## Al3InP4 (P-43m, cubic), Ge atom occupying an Al lattice site, atomically ordered alloy
DFT (r2SCAN) results
Bader charge of the Ge atom (defect charge +1): 0.79 e